First-principles data

Q: What does r2SCAN give for the (100) surface of SrFeRhAs2 [I-4m2] (7.9 Å film)?
A: The magnetization M is 0.41 μ_B/atom.

Task: estimate the rVV10 result for In incorporated on the Sb sublattice in C1b MnRhSb (1 out of 8) (remark: doubtful: it includes the strain energy of another functional's geometry).
Answer: substitutional energy 0.86 eV

Task: estimate the r2SCAN+rVV10 result for the (100) surface of tetragonal TlS [I4/mcm] (11.5 Å film).
Answer: E_vac − E_CBM 4.60 eV

Q: What does r2SCAN give for a neutral missing La atom in La2Pd2In [P4/mbm] (30-atom simulation cell, with respect to the elemental phases)?
A: The defect formation enthalpy ΔH_f is 3.52 eV.

Q: What does PBEsol+DMFT give for gamma′-TaCo3?
A: The highest long-lived on-site d-electron moment in the paramagnetic (PM) phase is 0.212 Bohr magnetons and the max. d-shell μ_inst is 1.439 Bohr magnetons.

Task: estimate the PBEsol+DMFT result for Zn incorporated on the Ge sublattice in Mn2Ge [P63/mmc] (1 out of 12).
Answer: highest long-lived on-site d-electron moment in the paramagnetic (PM) phase 3.293 Bohr magnetons and max. d-shell μ_inst 3.501 Bohr magnetons

Q: What does r2SCAN+rVV10 give for a nanosheet of WMoS3Te [Pm] (1 ML) (remark: doubtful)?
A: The m_h* (harmonic average over directions) is 0.586 m_e.

Task: estimate the HISS result for Al incorporated on the Zn sublattice (14-fold site) in Cu4Zn8Sn [C2/m] (1 out of 16).
Answer: density of states within about 0.4 eV of the Fermi energy 0.242 states/eV per atom

Task: estimate the PBEsol result for the (010) surface of Sc3FeC4 [Immm] (8.6 Å film).
Answer: density of states within about 0.2 eV of the Fermi energy 0.588 states/eV per atom, spin polarisation near the Fermi level -12.77 % and largest single-site spin moment (m_max) 0.584 Bohr magnetons

Task: estimate the r2SCAN+D3(BJ) result for I incorporated on the Te sublattice in W4SSe6Te [P3m1] (1 out of 4).
Answer: a 3.306 Å, lattice parameter c 26.26 Å, ⟨d_NN⟩ (dopant site, 3-fold coordination) 2.761 Å and per-atom volume change ΔV/V_0 -0.269 %

Q: What does BEEF-vdW give for Pd3NiS4 [P42/m] (remark: doubtful: the gap is so narrow that the bands may be crossed or inverted)?
A: The calculated VBM–CBM gap is 0.11 eV.

Task: estimate the rMS-RPBEl result for Pt substituting for Ir in IrAl3 [P63/mmc] (12.5% Pt).
Answer: density of states within about 0.4 eV of the Fermi energy 0.245 states/eV per atom

Task: estimate the MACE-MPA-0 (machine-learned potential) result for neutral O at an interstitial site in Ba6PN2 [P-1] (36-atom simulation cell, with respect to the elemental phases) (remark: doubtful: it relaxed to a cell whose proportions differ from the given one's by over 8%).
Answer: defect formation enthalpy ΔH_f -4.61 eV

Q: What does PBEsol give for the (11-20) surface of BaHfAu2Ga2 [P-6m2] (8.9 Å film)?
A: The surface energy γ is 1.31 J/m2.

Q: What does HSE12 give for RbCa2Cl5 [Immm]?
A: The calculated VBM–CBM gap is 6.56 eV.

Task: estimate the r2SCAN result for Ag incorporated on the Pt sublattice (10-fold site) in Pt8Al2Si [P-1] (1 out of 24).
Answer: a 3.958 Å, lattice parameter b 5.440 Å, lattice parameter c 8.273 Å, ⟨d_NN⟩ (dopant site, 10-fold coordination) 2.821 Å and per-atom volume change ΔV/V_0 0.234 %

Task: estimate the PBEsol result for RuIrCuAl [P4mm].
Answer: density of states within about 0.2 eV of the Fermi energy 0.865 states/eV per atom, average Fermi velocity 2.762 10⁵ m/s, shear modulus (VRH average) 100.0 GPa, VRH Young's modulus 262.4 GPa, elastic stiffness coefficient c11 347.0 GPa and elastic stiffness coefficient c12 168.3 GPa

Task: estimate the PBEsol result for Ga incorporated on the In sublattice in ScPtIn2 [Cmcm] (1 out of 16).
Answer: density of states within about 0.4 eV of the Fermi energy 0.431 states/eV per atom

Task: estimate the r2SCAN result for Sr5RhAg2 [P-1].
Answer: density of states within about 0.4 eV of the Fermi energy 0.598 states/eV per atom

Task: estimate the HSE06 result for vanadium incorporated on the Ti sublattice in TiCoSi [P-62m] (1 out of 9) (remark: doubtful: it includes the strain energy of another functional's geometry).
Answer: substitutional energy -0.96 eV

Q: What does r2SCAN give for Sb substituting for Bi in Mg2InBi [P4/mmm] (1 in 8)?
A: The a is 4.855 Å, the lattice parameter c is 4.201 Å, the ⟨d_NN⟩ (dopant site, 12-fold coordination) is 3.251 Å and the per-atom volume change ΔV/V_0 is -0.628 %.

Q: What does HISS give for a Ta3AsP2(11-20) slab [P-6m2] (9.9 Å thick film)?
A: The density of states within about 0.2 eV of the Fermi energy is 0.169 states/eV per atom.

Q: What does r2SCAN+rVV10 give for Fe3Pt2Ni7 [P4/mmm]?
A: The density of states within about 0.4 eV of the Fermi energy is 0.607 states/eV per atom, the spin polarisation near the Fermi level is -58.99 % and the largest single-site spin moment (m_max) is 3.348 Bohr magnetons.

Task: estimate the optB88-vdW result for Bi incorporated on the Hf sublattice (site 2 of 3) in Hf3TiS8 [P2] (1 out of 6) (remark: doubtful: it includes the strain energy of another functional's geometry).
Answer: substitutional energy 4.72 eV

Q: What does WC give for BaAg4Sb2 [P42/mnm]?
A: The density of states within about 0.4 eV of the Fermi energy is 0.257 states/eV per atom.

Q: What does HSE06 give for Zn substituting for Ca in CaGeO3 perovskite [Pnma] (12.5% Zn)?
A: The a is 5.255 Å, the lattice parameter b is 7.444 Å, the lattice parameter c is 5.221 Å, the ⟨d_NN⟩ (dopant site, 8-fold coordination) is 2.435 Å and the per-atom volume change ΔV/V_0 is -1.115 %.

Task: estimate the HISS result for a HfCoSi(001) slab [Pnma] (10.5 Å thick film) (remark: doubtful: it includes the strain energy of another functional's geometry).
Answer: surface energy γ 3.06 J/m2

Q: What does r2SCAN give for Zn incorporated on the Au sublattice in Pd2AuGa2 [P4/mbm] (1 out of 6)?
A: The substitutional energy is 0.07 eV.

Task: estimate the PBEsol result for a neutral missing Te atom (site 1 of 3) in a sheet of WMoSeTe3 (36-atom simulation cell, with respect to the elemental phases).
Answer: defect formation enthalpy ΔH_f 2.37 eV

Q: What does r2SCAN+D3(BJ) give for Sr6GeN2 [C2/m]?
A: The enthalpy of formation is -0.61 eV/atom.

Task: estimate the HSE06 result for Nb incorporated on the Ta sublattice in TaCoSi [Pnma] (1 out of 8).
Answer: substitutional energy -0.06 eV

Task: estimate the HSE06 result for a FeIrCo4(110) slab [Pmmm] (4.1 Å thick film) (remark: not the ground state).
Answer: magnetization M 1.91 μ_B/atom